Simulation summary

Pt4Y3Ge6 [P21/m, no. 11]
functional: DFT-r2SCAN
volume: 19 Å³/atom

InHgAsSe [R3m, no. 160]
functional: r²SCAN, harmonic
lowest zone-center optical phonon frequency from r2SCAN (imaginary modes shown as negative): 26 cm-1
highest Γ-point phonon frequency without LO-TO splitting (r2SCAN): 216 cm-1
lowest phonon frequency at cell-doubling wave vectors from r2SCAN (negative values denote imaginary modes): 19 cm-1
phonon ω_min (r2SCAN, negative if imaginary, else 0): 0 cm-1
highest phonon frequency calculated with r2SCAN: 223 cm-1
⟨ωph⟩ (r2SCAN): 122 cm-1

La2CaC [P-3m1, no. 164]
functional: DFT-PBEsol
enthalpy of formation: -0.1 eV per atom

Mn2Ge [P63/mmc]
functional: DFT-r2SCAN
volume: 14 Å³/atom

Ni2SbTe [P-6m2]
functional: r²SCAN+rVV10
volume: 18 Å³/atom

Rb3BP2 [C2/c, no. 15]
functional: r²SCAN+rVV10
total magnetic moment per atom: 0.0 μB per atom

VMg4O5 [C2/m, no. 12]
functional: r²SCAN+U
D_calc: 4.00 g cm⁻³
ΔE vs. competing phases: 4 meV atom⁻¹

In4Te3S [P63mc, no. 186], gap: HSE06, wavelength: 2000, height: 310
functional: r²SCAN+rVV10 with the gap of HSE06, with independent particles
largest principal refractive index at 2000 nm: 3.27

elpasolite AlLiK2F6
functional: G₀W₀@r²SCAN
calculated minimum direct G0W0 band gap without excitonic effects: 13.15 eV

Al2GaAs3 [Cc, no. 9]
functional: r²SCANh
total magnetic moment per atom: 0.0 μB per atom

Al3Ni4Mn [R-3m, no. 166]
functional: r²SCAN, Reuss's bound at 300 K
r2SCAN Reuss-averaged bulk modulus at room temperature: 161.4 GPa

Zn5TeSe4 [I-4]
functional: r²SCAN+rVV10
bulk modulus K: 64 GPa